PET-OMAD-S (machine-learned potential) gives Rh8Sn(001) surface [#139] (thickness t = 5.8 Å) a surface formation energy of 2.28 J m-2.
DFT-r2SCAN gives Ti3SnC(100) surface [#127] (thickness t = 5.9 Å) a surface formation energy of 2.16 J m-2.
HSE12s gives Ta5Co(100) surface [#12] (thickness t = 19.2 Å) (remark: doubtful: it includes the strain energy of another functional's geometry) a surface formation energy of 3.19 J m-2.
DFT-HSE06 gives ScBiS2(010) surface [#15] (thickness t = 9.1 Å) (remark: doubtful: it includes the strain energy of another functional's geometry) a surface formation energy of 0.63 J m-2.